Q: What does SevenNet-0 (machine-learned potential) give for the (100) facet of Ru3Nb (space group I4/mmm) (slab thickness = 7.7 Å)?
A: The surface energy σ is 2.44 J m-2.

Q: What does r2SCAN+SOC give for the (100) facet of Pd8Ta (space group I4/mmm) (slab thickness = 16.5 Å) (remark: doubtful: it includes the strain energy of another functional's geometry)?
A: The surface energy σ is 1.94 J m-2.

Q: What does r2SCAN give for the (10-10) facet of Pt2IrY3Mg3 (space group P-62m) (slab thickness = 18.9 Å)?
A: The mean nearest-neighbor separation is 2.791 Å, the height difference between the highest and lowest nuclei in the film is 17.52 Å and the minimum atomic pair distance r_min is 2.654 Å.

Task: estimate the LDA result for the (11-20) facet of Hf3N (space group R-3c) (slab thickness = 11.0 Å) (remark: doubtful: it includes the strain energy of another functional's geometry).
Answer: surface energy σ 2.77 J m-2

Task: estimate the r2SCAN result for arsenic incorporated on the silicon sublattice in magnesium metasilicate ilmenite (1 out of 8).
Answer: unit cell dimension a 4.787 Å, c-axis lattice parameter 13.60 Å, ⟨d_NN⟩ (dopant site, 6-fold coordination) 1.965 Å and ΔV/V (per-atom volumes) 2.649 %

Q: What does PET-OMat-S (machine-learned potential) give for Na4NiPdCr2F14 (space group C2/m)?
A: The maximum phonon frequency at Γ (simulation cell) is 561.9 cm-1 and the enthalpy of mixing ΔH_mix from the Imma end members Na2NiCrF7 and Na2PdCrF7 is 0.690 meV/atom.

Q: What does r2SCAN give for lead incorporated on the antimony sublattice in CuSc4C2Sb (space group P-6m2) (1 out of 4) (remark: doubtful: the cells may differ in a second way, such as a distortion that only some of them made, so their differences needn't come from the stated change)?
A: The ΔE_sub is 0.36 eV.

Task: estimate the EAM (force field) result for Ni2Pt3Co2Fe (space group P4mm) (remark: doubtful: it relaxed to a cell whose proportions differ from the given one's by over 8%; without LO-TO splitting).
Answer: highest-frequency Γ mode without LO–TO splitting 308 cm-1

Q: What does HSE06 give for the (001) facet of TaTiGe (space group I4/mmm) (slab thickness = 7.1 Å)?
A: The density of electronic states g(E) within roughly 0.2 eV on either side of the Fermi level is 0.529 states/eV per atom.

Q: What does PBEsol give for K substituting for La in T′-La2CuO4 (space group I4/mmm) (1 in 10)?
A: The density of electronic states g(E) within roughly 0.4 eV on either side of the Fermi level is 0.740 states/eV per atom.

Q: What does MACE-MPA-0 (machine-learned potential) give for neutral antisite sulfur on the tin sublattice in Nb2ZrSnS8 (space group P3m1) (vs. pure elements, 48 atoms/cell) (remark: doubtful: it includes the strain energy of another functional's geometry)?
A: The formation energy E_f is 2.88 eV.

Task: estimate the r2SCAN+rVV10 result for CoInF6 (space group R-3).
Answer: maximum local spin moment 3.212 μB

Q: What does TASK give for a neutral oxygen monovacancy (6-fold site) in MnMg6O8 (space group Fm-3m) (30-atom supercell)?
A: The cell spin magnetic moment is 5.998 μB and the maximum local spin moment is 3.055 μB.

Q: What does PET-OMat-S (machine-learned potential) give for the (0001) surface of EuOF (space group R-3m) (6.4 Å film)?
A: The surface energy σ is 0.79 J m-2.

Q: What does HSE06 give for germanium incorporated on the arsenic sublattice (4-fold site) in Ba3PAs (space group Cmmm) (1 out of 6)?
A: The theoretical largest spacing between adjacent energy levels near the Fermi level is 0.552 eV, the theoretical electronic gap between occupied and empty levels is 0.552 eV, the cell spin magnetic moment is 1 μB and the maximum local spin moment is 0.540 μB.

Q: What does r2SCAN give for Ag2LaSrGe2 (space group P-3m1)?
A: The ΔH_f is -0.61 eV atom⁻¹.

Task: estimate the SevenNet-0 (machine-learned potential) result for the (010) facet of In2ZnBa5 (space group Pbam) (slab thickness = 21.2 Å).
Answer: surface energy σ 0.08 J m-2

Q: What does MACE-MPA-0 (machine-learned potential) give for Li2TeS3 (space group P21/c)?
A: The ΔH_f is -0.69 eV atom⁻¹.

Task: estimate the r2SCAN+SOC result for Bi substituting for Sb in TiNiSb (space group F-43m) (1 in 8).
Answer: density of electronic states g(E) within roughly 0.4 eV on either side of the Fermi level 1.140 states/eV per atom

Q: What does HSE06 give for the (001) facet of CuV4Te8 (space group F-43m) (slab thickness = 5.4 Å)?
A: The theoretical band gap is 0.00 eV.

Q: What does LDA give for dinickel germanide (space group P6_3/mmc)?
A: The density of electronic states g(E) within roughly 0.4 eV on either side of the Fermi level is 0.537 states/eV per atom.

Q: What does r2SCAN give for the (110) facet of ordered ZrIn0.5Al0.5 (space group Pmmm) (slab thickness = 7.5 Å)?
A: The mean nearest-neighbor separation is 3.016 Å, the height difference between the highest and lowest nuclei in the film is 5.387 Å and the minimum atomic pair distance r_min is 2.993 Å.

Q: What does PBEsol give for the (010) surface of Ge4S2SeTe (space group P21/m) (3.9 Å film)?
A: The surface energy σ is 0.22 J m-2.

Q: What does optB88-vdW give for the (010) facet of MoTaN (space group Cm) (slab thickness = 5.9 Å) (remark: doubtful: the cells may differ in a second way, such as a distortion that only some of them made, so their differences needn't come from the stated change)?
A: The density of electronic states g(E) within roughly 0.2 eV on either side of the Fermi level is 0.611 states/eV per atom.